DFT results

Bi₂O₆Zn [Pnnm] by PBEsol → atomic volume 13.5 A^3/atom
AuGaNiTi [F4̄3m] by vdW-DF3-opt1 → atomic volume 14.5 A^3/atom
Hf2MnCo3 [R-3m], -1.5% biaxial strain in the (0001) plane by HSE06 → calculated band-gap energy 0.00 eV
Co13Sn3 [Pm-3m] by OFR2 → total magnetic moment per atom 1.25 μ_B/atom
AgLaO₄Ti [P4/nmm], at a pressure of 9 GPa by PBEsol → electron effective mass 0.79 m_0
CSi₅Sn₂ [I4̄] by PBEsol (remark: doubtful: the gap is so narrow that the bands may be inverted) → hole effective mass (harmonic mean over directions) 0.274 m_0
AlAuTi [P6₃/mmc], under biaxial strain of -0.75% in the (101̄0) plane by r²SCAN+SOC → calculated band-gap energy 0.00 eV
Al₄Ti [I4/m] by PBEsol → bulk modulus B_0 99 GPa